First-principles data

[r2SCAN with HSE06 band edges] Li4TaNb3O12 (space group R3), Li on Ta's site: transition level above valence band (+1/0) = 1.80 eV, transition level below conduction band (+1/0) = 3.24 eV, transition level above valence band (0/-4) = 2.05 eV, transition level below conduction band (0/-4) = 2.99 eV